According to r²SCAN+rVV10//rev-vdW-DF2, Al2I6 sublimation (molecular crystal, space group P21/c, Z = 2 in the primitive cell) (remark: the same calculation in rev-vdW-DF2 missed its lab check on differences between like compounds) has a static sublimation energy without vibrational contributions of 110.8 kJ/mol and a ΔH_subl at T = 298 K of 105.9 kJ/mol.
At the r²SCAN-D4//rev-vdW-DF2 level, solid HgCl2 (molecular crystal, space group Pnma, 4 formula units per primitive cell) (remark: the same calculation in rev-vdW-DF2 missed its lab check on differences between like compounds) shows a static sublimation energy without vibrational contributions of 81.9 kJ/mol, a ΔH_subl at T = 298 K of 78.3 kJ/mol and a D4 term of the sublimation energy excluding zero-point and thermal effects of 24.6 kJ/mol.
At the r²SCAN-D4//rev-vdW-DF2 level, the sublimation Al2(C4H7O3)2(Me)4(s) → Al2(C4H7O3)2(Me)4(g) (C4H7O3 has SMILES COC(=O)C(C)[O-]) (P21/c molecular solid, 2 f.u. in each primitive cell, hypothetical packing borrowed from the analogous gallium compound) (remark: the same calculation in rev-vdW-DF2 missed its lab check on differences between like compounds) shows a static sublimation energy without vibrational contributions of 139.5 kJ/mol, a ΔH_subl at T = 298 K of 132.6 kJ/mol and a D4 term of the sublimation energy excluding zero-point and thermal effects of 74.5 kJ/mol.
According to rev-vdW-DF2, solid Hf(C6H10NO2)2(OtBu)2 (C6H10NO2 has SMILES CC([O-])=CC(=O)N(C)C) (C2/c molecular solid, 2 f.u. in each primitive cell, hypothetical packing borrowed from the analogous titanium compound) (remark: this method missed its lab check on differences between like compounds; this functional's sublimation energies depend on the pseudopotentials) has a static sublimation energy without vibrational contributions of 158.1 kJ/mol, an approximate solid-to-gas enthalpy change at 298 K (static energy change − 2RT) of 153.2 kJ/mol, a cohesive energy of the crystal relative to unrelaxed molecules of 168.9 kJ/mol and a molecular relaxation energy (gas-phase minimum minus isolated molecule at its crystal geometry) of -10.7 kJ/mol.